First-principles data

## gaseous cyclo[C(CH3)(SiI3)CHCHCHCH]
PBE0-D3(BJ) results
electric dipole moment: 1.97 D
E(HOMO): -6.78 eV
calculated HOMO-LUMO gap (E_LUMO − E_HOMO): 4.77 eV
E_ZPE: 302.5 kJ/mol
absolute entropy at 298 K and standard pressure: 485 J/(mol K)